Calculated properties

We ran LDA on r²SCAN+rVV10 geometries on a short-circuited Ir(111)/Hf0.5Zr0.5O2(111)/Ir(111) capacitor with the film in the ferroelectric Pca2_1 phase (6 cation planes thick, ordered alloy, fcc Ir strained to fit the film, abrupt single-domain model, polarization counted from cubic fluorite, with 1/2 N added for each outermost cation at its top interface, polarized toward the top interface) (remark: not checked against measurements; includes any change in the interface's reconstruction) and found that its uncorrected N incorporation energy at the stoichiometric interface, referenced to N2 at 0 K is -0.22 eV per N added.